ordered Hf2Se0.5S0.5 (No. 187), Cl atom occupying a S lattice site, 1 out of 4; DFT-r2SCAN; near-Fermi-level density of states (DOS, window half-width ≈ 0.4 eV): 0.518 states/eV per atom
In3CuPt2La3 (No. 157), Gd atom occupying a La lattice site, 1 out of 9; DFT-HSE06; near-Fermi-level density of states (DOS, window half-width ≈ 0.4 eV): 0.432 states/eV per atom; spin polarisation near the Fermi level: -0.97 %; total magnetization of the cell: 7.153 Bohr magnetons; maximum spin magnetic moment on a single atom: 7.129 Bohr magnetons
Fr2HgF6 (Fm-3m), neutral F vacancy, 36-atom cell; r²SCAN+SOC (remark: doubtful: the average over energy may be far from the value at the Fermi level itself, and can even change the other way); near-Fermi-level density of states (DOS, window half-width ≈ 0.4 eV): 0.590 states/eV per atom
FeRh4ZnSn2 (P4/mmm); DFT-r2SCAN; near-Fermi-level density of states (DOS, window half-width ≈ 0.4 eV): 0.474 states/eV per atom; spin polarisation near the Fermi level: -43.11 %; maximum spin magnetic moment on a single atom: 3.420 Bohr magnetons
SrPd3Au2 (P6/mmm), neutral Sr interstitial, 36-atom cell; DFT-r2SCAN; near-Fermi-level density of states (DOS, window half-width ≈ 0.4 eV): 0.440 states/eV per atom
ZrAuInSn (Pmmm), neutral Au vacancy, 32-atom cell; DFT-PBEsol; near-Fermi-level density of states (DOS, window half-width ≈ 0.4 eV): 0.420 states/eV per atom
Ti2HfC2N (No. 107), neutral C monovacancy (next to 4 Hf and 2 Ti), simulation box of 30 atoms; DFT-r2SCAN; near-Fermi-level density of states (DOS, window half-width ≈ 0.4 eV): 0.262 states/eV per atom
modified-fluorite RuO2, Br atom occupying an O lattice site, 1 out of 16; HSE03; near-Fermi-level density of states (DOS, window half-width ≈ 0.4 eV): 0.296 states/eV per atom
AlCu2PtSc4 (No. 166), Ni atom occupying a Cu lattice site, 1 out of 8; DFT-HSE06; near-Fermi-level density of states (DOS, window half-width ≈ 0.4 eV): 0.500 states/eV per atom
W, substitutional Y dopant, 1 out of 32; r²SCAN+SOC; near-Fermi-level density of states (DOS, window half-width ≈ 0.4 eV): 0.382 states/eV per atom
Co5Ca (No. 191), Hf atom occupying a Ca lattice site, 1 out of 6; BEEF-vdW; near-Fermi-level density of states (DOS, window half-width ≈ 0.4 eV): 1.344 states/eV per atom; spin polarisation near the Fermi level: -76.58 %; total magnetization of the cell: 45.51 Bohr magnetons; maximum spin magnetic moment on a single atom: 1.681 Bohr magnetons
Sc6YSe8 (No. 139); DFT-HSE06; near-Fermi-level density of states (DOS, window half-width ≈ 0.4 eV): 0.412 states/eV per atom